Calculated properties

Within LAK on r²SCAN geometries, a Zn atom (bonded to 3 O and 1 H; to 4 O without the defect; 1.72 Å from the defect) at an O vacancy holding one H (charge +1; as H on metal; the missing O was bonded to 2 Ga and 2 Zn; nearest metals Zn at 1.7 Å, Ga at 1.7 Å, Ga at 2.3 Å, Zn at 2.6 Å and Zn at 3.6 Å) in amorphous InGaZnO4 (remark: such values missed their lab check; a learned potential made the glass) is found to have a C_Q(⁶⁷Zn) of 30.2 MHz.